Simulation summary

formula & symmetry & system & theory & remark & result & observed \\
\hline
Ti3SnS8 & - & point defect Bi_Ti in a sheet, site fraction 1/9 & DFT-PBE & - & work function 6.33 eV & - \\
Ag3Cu3Sn2 & Pmm2 & point defect Cd_Ag (site 2 of 2), (100) biaxial strain ε_∥ = -0.75% (ordered-cell indexing), 1 of 12 sublattice sites & DFT (LDA) & - & substitution energy 0.36 eV & - \\
AuAg3 & P-6m2 & point defect Au_Ag^{0} (next to 12 Ag), 36-atom host supercell, Ag-rich regime & DFT-PBEsol & - & formation energy -0.11 eV & - \\
ordered WS1.5Te0.5 & Pmn2_1 & 2D form, thickness 1 layer & r2SCAN+D3(BJ) & - & cleavage energy 0.47 J/m² & - \\
TiSiGe (110) surface & F222 & film thickness 4.2 Å & DFT-PBEsol & doubtful & work function 3.92 eV & - \\
YSn3 & Pm-3m & - & DFT-PBE & doubtful & density of states within about 0.2 eV of the Fermi level 0.470 states/eV per atom & - \\
In6Te3SeS2 & - & sheet & DFT (r2SCAN) & - & mean distance to the nearest neighbour 2.657 Å; height between the outermost atoms 5.854 Å; lattice constant a 4.143 Å; lattice constant b 21.34 Å; mean distance from Se to its 3 nearest neighbours 2.670 Å; mean distance from S to its 3 nearest neighbours 2.559 Å & - \\
H2FeO2 & P-3m1 & 2D form, thickness 1 layer & LDA+U & doubtful: the run may have ended in a false, metastable or unconverged electronic or spin state & work function 1.75 eV & - \\
zirconia (100) surface & C2/m & film thickness 6.3 Å & DFT (LDA) & doubtful: it includes the strain energy of another functional's geometry & surface energy 0.84 J/m² & ZrO2 (amorphous): mean surface energy = 0.5 J/m² (surface in air, drop solution calorimetry) \\
ZrTaN2 (10-10) surface & P-3m1 & film thickness 7.8 Å & optB88-vdW & doubtful: it includes the strain energy of another functional's geometry & surface energy 1.94 J/m² & - \\
SnGe2SiO8 & C2/m & point defect Ga_Sn, site fraction 1/4 & DFT (r2SCAN) & - & lattice constant a 8.772 Å; lattice constant b 5.823 Å; lattice constant c 4.449 Å; mean distance from the doped site to its 6 nearest neighbours 1.968 Å; change in volume per atom -1.084 % & - \\
InVC2 & R3m & - & DFT-PBEsol & - & calculated widest gap near the Fermi level 0.604 eV; calculated gap between filled and empty levels 0.604 eV & - \\
SnGe5Se2Te4 & Cm & - & DFT-PBEsol & - & lattice constant a 21.37 Å; lattice constant b 4.129 Å; lattice constant c 7.330 Å; β of the conventional cell 109.2 ° & - \\
NbSiC2 & R3m & (11-20) surface, 8.0 Å film & DFT-PBE & - & mean distance to the nearest neighbour 1.911 Å; distance between the film's outermost nuclei 6.525 Å; shortest distance between two atoms 1.816 Å & - \\
Mg3STe2 & P3m1 & Bi substituting for Te (site 1 of 2), 1 in 8 & DFT-PBEsol & doubtful: the moment doesn't fit the electron count, so bands are partly filled on this k-mesh & calculated widest gap near the Fermi level 0.564 eV; calculated gap between filled and empty levels 0.000 eV & - \\
VCr3C4 & Pmmm & - & DFT-PBE & - & density of states within about 0.4 eV of the Fermi level 0.856 states/eV per atom; spin polarisation near the Fermi level 34.09 %; largest spin moment on one atom 1.239 μB & - \\
Hf3S2Se3Te & P3m1 & neutral Li interstitial, 36-atom cell & PBE+D3(BJ) & - & largest shift of a host atom 0.201 Å & - \\
tetragonal dimanganese arsenide & P4/nmm & point defect Ge_As, site fraction 1/8 & DFT-PBE & - & lattice constant a 3.602 Å; lattice constant c 6.359 Å; mean distance from the doped site to its 9 nearest neighbours 2.526 Å; change in volume per atom 0.224 % & - \\
AlB2-type zirconium diboride & P6/mmm & - & DFT-PBEsol & - & density of states within about 0.4 eV of the Fermi level 0.102 states/eV per atom & - \\
CuPt-ordered GaP0.5As0.5 & R3m & point defect V_Ga^{0} (next to 1 As and 3 P), 28-atom cell, chemical potentials of the pure elements & SevenNet-0 (machine-learned potential) & - & formation energy 2.70 eV & - \\
tin dioxide & P3_221 & - & DFT-PBE & - & formation energy -1.33 eV per atom & SnO2 (rutile, P42/mnm): formation enthalpy = -138.8 kcal/mol \\
NiH & Fm-3m & (001) surface, 11.2 Å film & BLYP & - & work function 4.05 eV & - \\
Hf4PtS8Se2 & Cm & 2D form, thickness 1 layer & HSE06@PBE & - & calculated smallest direct gap 1.780 eV & - \\
ordered PtGe0.5Si0.5 (010) surface & P2_1/m & film thickness 3.7 Å & DFT-PBE & - & surface energy 0.87 J/m² & - \\